(11-1)-oriented RbVF<sub>4</sub>·2H<sub>2</sub>O surface (space group C2/c, #15), terminated by Rb over H, from the bulk band edges; r2SCAN+U; electron affinity: 2.49 eV
zinc tetracyanonickelate(II) (space group P4<sub>2</sub>/mcm, #132), (102) surface plane, terminated by N (out of CN) over C (out of CN) and CN, from the bulk band edges; HSE06; electron affinity: 2.79 eV
(0001)-oriented MnSr<sub>3</sub>Si<sub>2</sub>O<sub>8</sub> surface (space group P-3m1, #164), terminated by O over a half layer of Sr and Si, from the bulk band edges; HSE06; electron affinity: 0.99 eV
podlesnoite (BaCa<sub>2</sub>C<sub>2</sub>O<sub>6</sub>F<sub>2</sub>), (100) surface plane, terminated by BaF<sub>2</sub> over CaO, from the bulk band edges; r2SCAN; electron affinity: 0.10 eV
Fe2TiO5 (space group Cmcm), (110) surface, ending in 2 O over O, from the bulk band edges; r2SCAN+U; electron affinity: 3.90 eV
(103)-oriented Cu<sub>3</sub>Sr<sub>2</sub>O<sub>4</sub>Br<sub>2</sub> surface (space group I4/mmm, #139), terminated by a half layer of Cu over O<sub>2</sub>Br, from the bulk band edges; r2SCAN; electron affinity: 4.27 eV
trigonal Se (space group P3121), (10-10) surface, ending in Se over Se and Se, from the bulk band edges; r2SCAN+rVV10; electron affinity: 4.19 eV; vs lab value: Se (hexagonal, P3121): electron affinity 4.73 eV
(001)-oriented Nb<sub>2</sub>Mg<sub>3</sub>O<sub>8</sub> surface (space group Cmce, #64), terminated by a half layer of Mg<sub>2</sub>O<sub>2</sub> over O, Nb, MgO<sub>4</sub>, Nb, O and Mg<sub>2</sub>O<sub>2</sub>, from the bulk band edges; HSE06; electron affinity: 1.41 eV
(100)-oriented La<sub>2</sub>CaSe<sub>4</sub> surface (space group I-42d, #122), terminated by a half layer of Se over 2 Ca, from the bulk band edges; HSE06; electron affinity: 2.59 eV
(110)-oriented CdHg<sub>2</sub>S<sub>3</sub> surface (space group Cmc2<sub>1</sub>, #36), terminated by HgCdS<sub>2</sub> over HgCdS<sub>2</sub>, from the bulk band edges; HSE06; electron affinity: 5.07 eV
(001)-oriented Na<sub>2</sub>IrO<sub>6</sub>H<sub>6</sub> surface (space group P-1, #2), terminated by OH over Na, from the bulk band edges; HSE06; electron affinity: 2.17 eV
(001)-oriented ordered ZnSn<sub>0.5</sub>Ge<sub>0.5</sub>P<sub>2</sub> surface (space group I-4, #82), terminated by a half layer of ZnSn over 2 P, from the bulk band edges; r2SCAN; electron affinity: 3.31 eV
(110)-oriented ordered CuAlSe<sub>1.5</sub>S<sub>0.5</sub> surface (space group C2, #5), terminated by Cu over Se, from the bulk band edges; HSE06; electron affinity: 3.39 eV
(010)-oriented K<sub>3</sub>GeO<sub>3</sub>NH<sub>2</sub> surface (space group P-1, #2), terminated by K over H, from the bulk band edges; r2SCAN; electron affinity: -0.05 eV
(10-10)-oriented MnK<sub>6</sub>S<sub>4</sub> surface (space group P6<sub>3</sub>mc, #186), terminated by K over 2 K, from the bulk band edges; HSE06; electron affinity: 0.25 eV
high cristobalite (silicon dioxide), (110) surface plane, terminated by a half layer of O over SiO, from the bulk band edges; r2SCAN; electron affinity: 4.31 eV; vs lab value: SiO2 (amorphous): electron affinity 0.9 eV (300 K, approximate)
(100)-oriented CrNaSi<sub>2</sub>O<sub>6</sub> surface (space group C2/c, #15), terminated by a half layer of NaCr over O, from the bulk band edges; HSE06; electron affinity: 0.35 eV
Nd2Co(SO4)2(TeO3)2 (space group P-1), (010) surface, ending in O over O and O, from the bulk band edges; HSE06 (remark: 4f levels left out); electron affinity: 2.67 eV
(100)-oriented SnSr<sub>2</sub>S<sub>5</sub> surface (space group P2<sub>1</sub>2<sub>1</sub>2, #18), terminated by a half layer of Sr<sub>2</sub>S<sub>2</sub> over S, from the bulk band edges; HSE06; electron affinity: 3.10 eV
(0001)-oriented SnSb<sub>2</sub>Te<sub>4</sub> surface (space group R-3m, #166), terminated by Te over Sb, from the bulk band edges; r2SCAN+rVV10; electron affinity: 4.27 eV
(210)-oriented rock salt barium selenide surface, terminated by a half layer of BaSe over BaSe, from the bulk band edges; HSE06; electron affinity: 2.08 eV; vs lab value: BaSe (cubic, Fm-3m): electron affinity 0.95 eV (298 K)
(001)-oriented YAsTe surface (space group Pnma, #62), terminated by Y over Te, from the bulk band edges; r2SCAN+rVV10; electron affinity: 4.05 eV
(112)-oriented AgBa<sub>2</sub>TeO<sub>6</sub> surface (space group I4/m, #87), terminated by O over O and O, from the bulk band edges; HSE06; electron affinity: 5.49 eV
(01-1)-oriented VO<sub>12</sub>S<sub>3</sub> surface (space group P-1, #2), terminated by O over 2 O, S, O, VO, O, O, O and S, from the bulk band edges; HSE06; electron affinity: 9.26 eV
(010)-oriented AuLiS surface (space group Fddd, #70), terminated by S over a half layer of Li and 2 Au, from the bulk band edges; HSE06; electron affinity: 3.81 eV
(010)-oriented C<sub>14</sub>H<sub>18</sub>Cu<sub>2</sub>N<sub>2</sub>O<sub>14</sub> surface (space group P-1, #2), terminated by H (out of HO) over CH (out of CuCHO), 2 H, C, HO<sub>2</sub>N, 2 H, ON (out of HO<sub>2</sub>N), C, a half layer of H and CuCHO, from the bulk band edges; r2SCAN+rVV10; electron affinity: 3.93 eV
ZnMo2O4 (space group Fd-3m), (100) surface, ending in Mo2O4 over Zn, from the bulk band edges; HSE06; electron affinity: 1.76 eV
(101)-oriented SnMgCu<sub>2</sub>Te<sub>4</sub> surface (space group I-42m, #121), terminated by a half layer of Mg over Te, from the bulk band edges; r2SCAN+rVV10; electron affinity: 4.79 eV
(100)-oriented RuSbAs surface (space group Pmn2<sub>1</sub>, #31), terminated by a half layer of RuSbAs over RuSbAs, from the bulk band edges; HSE06; electron affinity: 4.00 eV
CoPtF6 (space group R-3), (0001) surface, ending in half a plane of Co over 3 F, from the bulk band edges; HSE06; electron affinity: 6.50 eV
(110)-oriented ordered AlSb<sub>0.5</sub>As<sub>0.5</sub> surface (space group I-42d, #122), terminated by Al over SbAs, from the bulk band edges; HSE06; electron affinity: 3.62 eV
(10-11)-oriented trigonal magnesium bismuthide surface, terminated by Mg over Bi, from the bulk band edges; HSE06; electron affinity: 3.41 eV